With r²SCAN+rVV10, we obtain for V₄C₃ (R-3m, rhombohedral) (remark: doubtful: it includes the strain energy of another functional's geometry) a structural energy difference relative to the Cmmm form of -6.30 meV atom⁻¹.
With MS-B86bl, we obtain for TiIr (Cmcm, orthorhombic) (remark: doubtful: it includes the strain energy of another functional's geometry) a structural energy difference relative to the Cmmm form of 6.27 meV atom⁻¹.
Calculations on tantalum(V) oxide (Pbam, orthorhombic) with r2SCAN yield a structural energy difference relative to the Cmmm form of 99.72 meV atom⁻¹.
With RPA@r²SCAN, we obtain for VAl (R-3m, rhombohedral) a structural energy difference relative to the Cmmm form of 168.3 meV atom⁻¹.
With RPA@r²SCAN, we obtain for ordered W₀.₅Mo₀.₅ (P2₁/m, monoclinic) a structural energy difference relative to the Cmmm form of 2.60 meV atom⁻¹.